Simulation summary

With HISS, we obtain for an O vacancy with 2 Y in place of 2 Hf beside it near the interface of amorphous HfO2 on amorphous InGaZnO4 (0.0 Å into the amorphous HfO2 from interface 1) (remark: one site in one model; shallow levels aren't counted; a nearby site is lower; a lower state of another sort isn't counted; includes a wider rearrangement of the stack) an only stable charge state within the gap of amorphous InGaZnO$_4$ of 0.00 e.
Calculations on Zn-on-Al substitutional defect near the amorphous Al$_2$O$_3$/amorphous InGaZnO$_4$ heterointerface (layer: amorphous Al$_2$O$_3$, distance from interface 1: 1.6 Å, bonded atoms: 4 O) with r2SCAN meta-GGA (remark: one site in one model; shallow levels aren't counted) yield an only stable charge state within the gap of amorphous InGaZnO$_4$ of -1 e.
Calculations on V_O + 2 F near the amorphous SiO$_2$/amorphous InGaZnO$_4$ interface, model 2 (d$_{int}$ = 6.6 Å (in a-InGaZnO$_4$, from interface #1)) with r2SCAN meta-GGA (remark: one site in one model; shallow levels aren't counted) yield an only stable charge state within the gap of amorphous InGaZnO$_4$ of 0.00 e.